Calculated properties

At the vdW-DF-cx level, Ca2ScMoO6 (C2/m) (remark: doubtful) shows a max. atomic spin moment ms of 0.000 Bohr magnetons.
At the r2SCAN meta-GGA level, Zn₃SSe₂ (#156) shows a ρ of 4.933 g cm⁻³, a mean nearest-neighbor separation of 2.396 Å, an a-axis length of 3.934 Å, a unit-cell edge length c of 19.39 Å and a Zn-site bond length averaged over the 4 nearest neighbours of 2.415 Å.
According to PET-MAD-S 1.6 (machine-learned potential), CsLiHgTe₂ (#119) has a ΔEf of -0.93 eV atom⁻¹.
At the HLE17 level, La₂InGaC₂O₂ (#156) shows a directionally averaged hole effective mass (harmonic mean) of 1.161 m_0.
According to PBEsol0, HgCdSeTe (#160) (on the lattice of HgMgSeTe) has a calculated direct gap Eg,dir of 0.703 eV.
According to HISS, ZrPd₅Ga (#123) (-2% uniaxial strain along [001]) has a volume per atom of 15.9 Å³ per atom.
According to PET-OMat-S (machine-learned potential), Pt₃AgRh₄ (#10) has a bulk modulus of 214 GPa.
At the GGA-PBEsol level, lithium tetraselenophosphate (Li₃PSe₄) (#31) shows a lowest Γ-point phonon frequency excluding acoustic modes (imaginary reported as negative) of 34.86 1/cm, an average ε∞ of 5.221 and a n_avg (long-wavelength limit, mean over directions) of 2.285.
At the r2SCAN meta-GGA level, LiAuBi2Se4 (P2/m) shows a mean density of states in a window of roughly ±0.2 eV centred on EF of 0.089 states/eV per atom.
At the GGA-PBEsol level, HfIrSi₅ (#123) shows a ΔEf of -0.15 eV atom⁻¹.
At the r2SCAN+D3(BJ) level, HfO₃ (#63) (-0.5% biaxial strain in the (010) plane) shows a volume per atom of 11.5 Å³ per atom.
According to HSE06 hybrid DFT, Ni3AgCuGa3 (Pmm2) has a mean density of states in a window of roughly ±0.2 eV centred on EF of 0.268 states/eV per atom.
At the r2SCAN meta-GGA level, MgZnSe₂ (#43) shows a volume per atom of 24.4 Å³ per atom.
According to GGA-PBEsol, TiFeGa (I4mm) has a ΔEf of -0.39 eV atom⁻¹.
At the GGA-PBEsol level, Zn₃PbHg₂S₆ (#1) (on the lattice of Zn3CdHg2S6) shows a VRH shear modulus G of 11.42 GPa, a Hill Young's modulus EH of 32.65 GPa, a Poisson's ratio νH in the Hill approximation of 0.429, a polycrystalline P-wave velocity of 3.821 km s⁻¹ and a speed of sound (shear waves, polycrystal) of 1.347 km s⁻¹.
At the PBEsol+SOC level, Fe₃Ni (#10) (+2% uniaxial strain along [100], other dimensions held) shows a magnetization M of 2.07 μ_B/atom.